With r2SCAN+D3(BJ), we obtain for NbMoSe₂Te₂ (P3m1, no. 156) a crystal density of 7.059 g/cm3, a mean NN distance of 2.630 angstrom, a cell parameter a of 3.495 angstrom, a lattice constant c of 13.39 angstrom and a ⟨d_NN⟩ (Nb site, 6-fold coordination) of 2.683 angstrom.